First-principles data

rock salt PbSe (No. 225), n-type conduction / HSE06 + SOC / (PF/τ)_max (300 K): 5.0 ×10¹⁰ W/(m K² s) / (PF/τ)_max (600 K): 20 ×10¹⁰ W/(m K² s) / (PF/τ)_max (900 K): 43 ×10¹⁰ W/(m K² s)
Al7BN8 (No. 8) / r²SCAN / mean CLTE (1300 K): 6.6 ×10⁻⁶ K⁻¹